Simulation summary

Calculations on a substitutional nickel impurity on a host site 2.3 Å below the stepped (321) face of molybdenum with rev-vdW-DF2 (remark: this method missed its lab check on pure metals) yield an energy change on replacing one Mo with Ni (solid Mo and ferromagnetic solid Ni reservoirs) of 0.94 eV and a ΔE_seg (this site minus the equivalent site at 4.0 Å depth) of 0.12 eV.
With CCSD(T)//ωB97X-D3(BJ), we obtain for gas-phase dissociative attachment (e + Lu(OH)3 → OH⁻ + Lu(OH)2) (remark: not checked against measurements) a minimum energy thermochemically required for the reaction at 0 K of 3.39 eV.
With LAK on r²SCAN geometries, we obtain for an O atom (bonded to 3 In and 1 Ga at 1.92 to 2.28 Å) in amorphous InGaO_x (In/Ga = 1/1) (sample 1, generated by quenching, no defect introduced) (remark: such values missed their lab check; a learned potential made the glass) a ¹⁷O quadrupole coupling constant (C_Q) of 3.78 MHz.
Calculations on the reaction C2H4* → 2 CH2* on Al-terminated γ-TiAl(110) with RPBE//rev-vdW-DF2 yield an E_TS relative to the gas-phase reactant of 1.40 eV.
With RPBE//rev-vdW-DF2, we obtain for the dissociation of adsorbed NO into adsorbed N and O on Co/Si-terminated CoSi(100) (remark: not checked against measurements) a reaction energy at infinite separation of the adsorbed species of -0.88 eV.
Calculations on an O atom (bonded to 2 In and 2 Zn at 2.04 to 2.25 Å) in amorphous InZnO_x (In/Zn = 1/1) (sample 2, generated by quenching, no defect introduced) with r²SCAN with semicore states (remark: such values missed their lab check; a learned potential made the glass) yield a ¹⁷O quadrupole coupling constant (C_Q) of -2.81 MHz.
Calculations on TiN (Fm-3m) (sheared along [1-10] on the (110) plane with hydrostatic pressure held at 8 GPa, remaining stresses relaxed, stress and strain referenced to the hydrostatically compressed crystal) with DFT-PBEsol yield a true shear stress at a shear strain of 1.4% of 4.19 GPa, a true shear stress at a shear strain of 3.5% of 10.2 GPa, a true shear stress at a shear strain of 7% of 19.5 GPa and a true shear stress at a shear strain of 10.5% of 27.8 GPa.
Calculations on a free-standing (001) film of 6 cation layers cut from polar orthorhombic (Pca21) HfO2 (polar axis c, 1×2 cell, with 2 × (OH⁻ added on the positive face and H⁺ added on the negative face), doped with 1 Be for Hf and 1 O vacancy per 52 Å² cell, dopants in the outermost cation layer at the polarization's positive face) with r²SCAN+rVV10 (remark: not checked against measurements; includes a lasting rearrangement of the host) yield a solution energy (taking up wurtzite BeO and giving off monoclinic HfO2) of 0.868 eV per Be.
Calculations on the reaction AlMe3 → AlMe2* + Me* (dissociative adsorption) on clean (111) surface of Cu (surface cell area 0.88 nm²) with RPBE//r²SCAN+rVV10 (remark: not checked against measurements) yield an E_ads before reaction (negative = bound) of 0.38 eV and an E(product) − E(separated reactants) of 0.42 eV.
Calculations on the reaction WCl5(g) + 9/2 SiH3N(CH3)2(g) → WSi2(s) + 9/2 HN(CH3)2(g) + 5/2 SiCl2(g) + 9/2 H2(g) with RPBE//rev-vdW-DF2 (remark: this method missed its lab check, putting depositions too far uphill) yield an E_elec(products) − E_elec(reactants) of -0.32 eV, a free energy change of the reaction at 200 °C, 1 bar of each gas of -3.82 eV, a free energy change of the reaction at 300 °C, 1 bar of each gas of -4.54 eV and a free energy change of the reaction at 400 °C, 1 bar of each gas of -5.26 eV.
Calculations on the aqueous cleavage of the Si-F bond of Si(OH)3-F by water (helped by H3PO4) (3 further explicit waters, etchant at 1 mol/L, associative path) with r²SCAN-D4/SMD//B3LYP-D4 (remark: this method missed its lab check) yield a free energy of the pre-reaction complex with respect to the isolated reactants at 25 °C of 3.1 kJ/mol, a Gibbs energy of activation Δ‡G for TS1 measured from the isolated reactants (formation of the Si-O bond, 25 °C) of 43.7 kJ/mol, a free energy of intermediate 1 (adduct) at 25 °C with respect to the separated reactants of 35.5 kJ/mol, a ΔG of the second intermediate vs. separated reactants (adduct, 25 °C) of 46.7 kJ/mol, a G_rel of the 3rd TS (Si–F bond scission with H transfer, T = 25 °C, zero at isolated reactants) of 65.6 kJ/mol and a G(product complex) − G(separated reactants) at 25 °C of 29.7 kJ/mol.
Calculations on an O atom (bonded to 1 In, 1 Ga and 2 Zn; 3.62 Å from the defect) at an O vacancy (charge +2; the missing O was bonded to 2 Ga and 1 Zn; nearest metals Ga at 1.6 Å, Zn at 1.9 Å, Zn at 2.5 Å, Ga at 2.8 Å and Zn at 3.1 Å) in amorphous InGaZnO4 with DFT-r2SCAN (remark: not checked against measurements; a learned potential made the glass; includes a lasting rearrangement of the glass; without the cell's charged background, about 0.2 eV higher per unit of positive charge; with the core hole its sign may differ) yield an initial-state O 1s core-level binding energy shift relative to the O average in the defect-free film of -0.07 eV and an O 1s BE shift (initial state only, same atom, defective minus pristine) of -0.58 eV.
Calculations on the aqueous-phase oxidation of Ge(SiH3)(OH)2-SiH3 (a model cluster for SiGe) with H2O2 at the Ge-Si bond (1 further explicit water, etchant at 1 mol/L, multistep oxidation) with ωB97M-V/SMD//B3LYP-D4 (remark: this method missed its lab check) yield a free energy of the pre-reaction complex with respect to the isolated reactants at 25 °C of 20.4 kJ/mol, a Gibbs activation energy ΔG‡ of TS1 measured from the separate reactants (2 H transfers with formation of the Si-O bond, 25 °C) of 90.2 kJ/mol, a free energy of INT1 (bond still intact) relative to isolated reactants at 25 °C of 88.6 kJ/mol, a relative free energy of TS2 at 25 °C (Ge-Si cleavage, separated reactants taken as zero) of 99.0 kJ/mol, a Gibbs free energy of the second intermediate (bond cleaved, nothing in its place) relative to the separated reactants at 25 °C of 32.6 kJ/mol and a Gibbs energy of the third transition state relative to the separated reactants (Ge-O forms, O-O breaks and 2 H transfers, 25 °C) of 74.0 kJ/mol.
Calculations on an O atom (bonded to 2 In and 2 Zn at 2.01 to 2.59 Å) in a-InGaZnO (In:Ga:Zn = 5:1:6) (sample 2, generated by quenching, no defect introduced) with r²SCAN with semicore states (remark: such values missed their lab check; a learned potential made the glass) yield a ¹⁷O quadrupole coupling constant (C_Q) of 2.88 MHz.
Calculations on V_O in amorphous In-Ga-Zn-O (In:Ga:Zn = 1:1:4 at. ratio) (156-atom supercell, sample 4, E_F at the CBM, referenced to ½O2) with HSE06 (relaxed in HSE06) (remark: a learned potential made the glass; not checked against measurements; the highest saddle's energy is only estimated) yield an E_f + E_m (lowest formation energy, long-range migration barrier), q = +2 of 3.98 eV.
Calculations on decomposition of adsorbed CCHCHCCCH2CH2CO to adsorbed CH2CH2CCCHCHC and adsorbed CO on the Ir(211) surface with harmonic transition-state theory on optB88-vdW//rev-vdW-DF2 (remark: the same calculation in rev-vdW-DF2 missed its lab check on barriers) yield a base-10 logarithm of the forward reaction rate constant in s⁻¹ at 200 °C of 5.7, a base-10 logarithm of the forward reaction rate constant in s⁻¹ at 300 °C of 7.1, a base-10 logarithm of the forward reaction rate constant in s⁻¹ at 400 °C of 8.1 and a log10 of the reverse rate constant in s⁻¹ at 300 °C, per site at unit coverages of 1.6.